Calculated properties

When Ca₈CuPd₂ (Cm) is calculated with DFT-r2SCAN, the Cu NQCC (absolute value) is 6.88 MHz and the highest-frequency Cu NQR line is 3.92 MHz.
We ran r2SCAN+rVV10 on F₄Ir (Cmce) and found that its electron effective mass along the b axis is 3.5 m₀, its a-axis electron effective mass is 9.5 m₀ and its me*[001] is 14 m₀.
When AcCdSi (Imma) is calculated with DFT-r2SCAN, the 6d orbital population per Ac atom (occupied states) is 2.6, the actinium 6d band centre (filled states only, Fermi level at zero) is -2.29 eV, the 5f orbital population per Ac atom (occupied states) is 0.4, the actinium 5f band centre (filled states only, Fermi level at zero) is -2.84 eV, the 4d orbital population per Cd atom (occupied states) is 9.9 and the cadmium 4d band centre (filled states only, Fermi level at zero) is -9.21 eV.
When Cl₅CoKMg (C2/c) is calculated with DFT-HSE06, the theoretical band gap is 4.81 eV.
When Mo₂NaO₈Pu (I-4) is calculated with r2SCAN shifted to the HSE06 gap, the long-wavelength refractive index is 2.16, the high-frequency dielectric constant ε∞ is 4.65, the refractive index at a wavelength of 589 nm is 2.27, the birefringence in the long-wavelength limit is 0.073, the birefringence value (Δn) at λ = 589 nm is 0.092 and the photon energy at which the direct absorption coefficient reaches 1 μm⁻¹ is 2.49 eV.
When CrF₆Sr (R-3) is calculated with r2SCAN+U, the total magnetic moment per atom is 0.25 Bohr magnetons per atom.
When Ca₃Mn₂O₁₂Si₃ (I4₁/a) is calculated with r2SCAN+U, the electron DOS effective mass is 10 m₀, the effective conduction band density of states (300 K) is 8.3e+20 cm⁻³, the spacing of the two lowest conduction bands in the spin channel of the CBM is 0.00 eV, the hole effective mass is 35 m₀, the hole density-of-states effective mass is 16 m₀ and the Nv at 300 K is 1.6e+21 cm⁻³.
We ran r2SCAN+rVV10 on CuSbSr (P6₃/mmc) and found that its rate of change of the band gap with pressure is -0.4 meV/GPa, its theoretical volumetric deformation potential of the energy gap is 0.02 eV, its theoretical hydrostatic deformation potential of the lowest direct gap (dE/d ln V) is -0.66 eV and its bulk modulus is 53.1 GPa.
In experiments on Ca5Ga2N4 (phase not stated), the density is 3.42 g/cm³ (orthorhombic, X-ray density). When Ca5Ga2N4 (Cmce) is calculated with DFT-r2SCAN, the shear modulus of elasticity is 51.5 GPa, the Young's modulus E is 126 GPa, the lateral contraction ratio ν is 0.22, the density is 3.43 g/cm³, the bulk modulus is 74.8 GPa and the universal elastic anisotropy index is 0.02.
When P₂PdZr₆ (P-62m) is calculated with DFT-r2SCAN, the NN Zr–Pd separation is 2.67 angstrom and the NN Zr–P separation is 2.77 angstrom.
We ran DFT-r2SCAN on ErFe2Si2 (I4/mmm) and found that its 450 nm reflectance is 39 %, its 550 nm reflectance is 46 %, its 633 nm reflectance is 47 % and its 650 nm reflectance is 48 %.
When NaCa2NpO6 (R3) is calculated with r2SCAN shifted to the HSE06 gap, the index of refraction at 589 nm for light polarized perpendicular to the c-axis is 2.02 and the real part of the refractive index for E ∥ c at 589 nm is 1.99.